Calculations on K4Cu4SeS3 (space group Imm2) (+2.4% biaxial strain in the (010) plane) with DFT (PBEsol) (remark: without LO-TO splitting) yield a top zone-centre optical mode of 287 cm^-1.
Calculations on In2Al2PAs3 (space group #160) (+2.25% shear strain between [1-100] and [11-20]) with DFT (PBEsol) (remark: without LO-TO splitting) yield a top zone-centre optical mode of 365 cm^-1.
Calculations on Al8NP7 (space group #115) (at 6 GPa) with DFT (PBEsol) (remark: without LO-TO splitting) yield a top zone-centre optical mode of 593 cm^-1.
With hybrid DFT (HSE06), we obtain for KIF (space group #139) (remark: without LO-TO splitting) a top zone-centre optical mode of 275 cm^-1.